Simulation summary

Q: What does harmonic transition-state theory on RPBE//rev-vdW-DF2 give for CH3OH(a) → CH3O(a) + H(a) on Ru(0001) precovered with 1.3 2,4-dimethylpentadienyl/nm² (1.59 nm² cell, dmpd: 2,4-dimethylpentadienyl)?
A: The log10(kf/s⁻¹) at 200 °C is 7.9, the log10(kf/s⁻¹) at 300 °C is 8.7, the log10(kf/s⁻¹) at 400 °C is 9.3 and the log₁₀(k_−1/s⁻¹), reverse step, per site with θ = 1 for each reacting adsorbate, T = 300 °C is 4.6.

Q: What does harmonic transition-state theory on RPBE//rev-vdW-DF2 give for the reaction MoOF4* → MoOF3* + F* on Mo(321) (remark: it probably has a faster way to split; no saddle, as the path falls straight to the products; further bonds break past the saddle)?
A: The log10(kf/s⁻¹) at 200 °C is 11.9, the log10(kf/s⁻¹) at 300 °C is 12.1, the log10(kf/s⁻¹) at 400 °C is 12.2, the log₁₀(k_−1/s⁻¹), reverse step, per site with θ = 1 for each reacting adsorbate, T = 300 °C is -0.6 and the log10 of the reactive uptake coefficient per gas-surface collision at T = 300 °C is 0.0.

Q: What does harmonic transition-state theory on r²SCAN+rVV10//rev-vdW-DF2 give for Rh(acac)3* ⟶ Rh(acac)2* + acac* over Rh(211) at an acac precoverage of 1.1 nm⁻² (1.78 nm² cell, acac: acetylacetonate) (remark: the same calculation in rev-vdW-DF2 missed its lab check on clean surfaces' barriers; DFT didn't follow the whole path; the slab's lower magnetic state isn't used; may be too fast, as any rise to the separated fragments isn't counted)?
A: The log10(kf/s⁻¹) at 200 °C is -0.6, the log10(kf/s⁻¹) at 300 °C is 1.9 and the log10(kf/s⁻¹) at 400 °C is 3.7.

Task: estimate the harmonic transition-state theory on RPBE//rev-vdW-DF2 result for the reaction Si2H6* → SiH3SiH2* + H* on Si-terminated NiSi2(111) precovered with 1.7 PF3 per nm² (1.15 nm² cell) (remark: the reactant is unbound in this method, so this means little).
Answer: log10(kf/s⁻¹) at 200 °C 5.5, log10(kf/s⁻¹) at 300 °C 6.6 and log10(kf/s⁻¹) at 400 °C 7.4

Q: What does harmonic transition-state theory on r²SCAN+rVV10//rev-vdW-DF2 give for the reaction CoCl2* + Si* → CoCl* + SiCl* on Co/Si-terminated CoSi(100) precovered with 13.7 Si per nm² (1.17 nm² cell) (remark: the same calculation in rev-vdW-DF2 missed its lab check on clean surfaces' barriers; it may split as it lands; the surface itself rearranges; the barrier may be too high, as the path starts above the reactants' lowest state; a lower path, on which other bonds change too, may exist; the path may rise further; the barrier may be too low, as DFT didn't follow the whole path; only an estimate, as no saddle converged; the slab's lower magnetic state isn't used)?
A: The log₁₀(k1/s⁻¹), forward step, per site with θ = 1 for each adsorbed reactant, T = 200 °C is -2.0, the log₁₀(k1/s⁻¹), forward step, per site with θ = 1 for each adsorbed reactant, T = 300 °C is 0.7 and the log₁₀(k1/s⁻¹), forward step, per site with θ = 1 for each adsorbed reactant, T = 400 °C is 2.6.

Task: estimate the harmonic transition-state theory on RPBE//rev-vdW-DF2 result for the bond-breaking step CH3CH2I* → C2H5* + iodine adatom on iridium (111) with a preadsorbed CH2CHCH2 density of 2.9 nm⁻² (1.03 nm² cell) (remark: the program warned about an electronic state; the layer rearranges into a higher form than its reference, and a lower one may exist; the reactant is unbound in this method, so this means little).
Answer: log10(kf/s⁻¹) at 200 °C 6.5, log10(kf/s⁻¹) at 300 °C 7.7 and log10(kf/s⁻¹) at 400 °C 8.5

Q: What does harmonic transition-state theory on optB88-vdW//rev-vdW-DF2 give for the reaction TiCpCl2* → TiCl2* + (Cp)* on Si/Ti-terminated Ti5Si3(0001) (remark: the same calculation in rev-vdW-DF2 missed its lab check on barriers; the program warned about an electronic state; an adsorbate's ring lies on the surface, and has nearly left its metal)?
A: The log10(kf/s⁻¹) at 200 °C is 5.7, the log10(kf/s⁻¹) at 300 °C is 6.9 and the log10(kf/s⁻¹) at 400 °C is 7.8.

Q: What does harmonic transition-state theory on r²SCAN+rVV10//rev-vdW-DF2 give for the bond scission step Ni(CH2CHCH2)2* → Ni(CH2CHCH2)(CH2CHCH)* + H* on the Ni/Si-terminated (111) facet of NiSi decorated with Ni adatoms at 7.8 nm⁻² (1.16 nm² cell) (remark: the same calculation in rev-vdW-DF2 missed its lab check on clean surfaces' barriers; an adsorbed state may be short-lived; the barrier may be far too high, as the path may not begin at the reactant's lowest pose; a lower path, on which other bonds change too, may exist; may be too fast, as any rise to the separated fragments isn't counted)?
A: The log10(kf/s⁻¹) at 200 °C is 1.6, the log10(kf/s⁻¹) at 300 °C is 3.5 and the log10(kf/s⁻¹) at 400 °C is 4.8.

Task: estimate the harmonic transition-state theory on r²SCAN+rVV10//rev-vdW-DF2 result for the reaction Ni(C2H5)Cl* → Ni(C2H4)Cl* + H* on Al-terminated NiAl(100) (remark: the same calculation in rev-vdW-DF2 missed its lab check on barriers; the barrier may be too low, as DFT didn't follow the whole path).
Answer: log10(kf/s⁻¹) at 200 °C 11.2, log10(kf/s⁻¹) at 300 °C 11.5, log10(kf/s⁻¹) at 400 °C 11.7 and log₁₀(k_−1/s⁻¹), reverse step, per site with θ = 1 for each reacting adsorbate, T = 300 °C 7.8

Q: What does harmonic transition-state theory on r²SCAN+rVV10//rev-vdW-DF2 give for decomposition of adsorbed Co(CO)3(NO) to adsorbed Co(CO)2(NO) and adsorbed CO on Co/Si-terminated CoSi2(110) (remark: the same calculation in rev-vdW-DF2 missed its lab check on barriers; a bond is so stretched that an adsorbate may be little more than its pieces; a ligand is bound by another atom than usual; the barrier may be far too high, as the path may not begin at the reactant's lowest pose; it probably has a faster way to split; the saddle is mainly another motion than the bond's breaking)?
A: The log10(kf/s⁻¹) at 200 °C is 7.3, the log10(kf/s⁻¹) at 300 °C is 8.4 and the log10(kf/s⁻¹) at 400 °C is 9.1.

Task: estimate the harmonic transition-state theory on r²SCAN+rVV10//rev-vdW-DF2 result for Al(CH3)Cl* → Al(CH3)* + Cl*, Al/Cu-terminated η2-CuAl(001), axes b < c < a (remark: the same calculation in rev-vdW-DF2 missed its lab check on barriers).
Answer: log10(kf/s⁻¹) at 200 °C 5.9, log10(kf/s⁻¹) at 300 °C 7.1, log10(kf/s⁻¹) at 400 °C 8.0 and log₁₀(k_−1/s⁻¹), reverse step, per site with θ = 1 for each reacting adsorbate, T = 300 °C 8.5

Task: estimate the harmonic transition-state theory on rev-vdW-DF2 result for the reaction Ru(dmbd)(CO)3* → Ru(CO)3* + dmbd* on Al-terminated RuAl(100) precovered with 14.9 Al per nm² (1.61 nm² cell, dmbd: 2,3-dimethylbutadiene) (remark: this method missed its lab check on clean surfaces' barriers; the surface itself rearranges; an adsorbed state may be short-lived; the barrier may be far too high, as the path may not begin at the reactant's lowest pose; the layer is metastable; only an estimate, as no saddle converged; may be too fast, as any rise to the separated fragments isn't counted; further bonds break past the saddle).
Answer: log10(kf/s⁻¹) at 200 °C -0.5, log10(kf/s⁻¹) at 300 °C 2.1 and log10(kf/s⁻¹) at 400 °C 4.0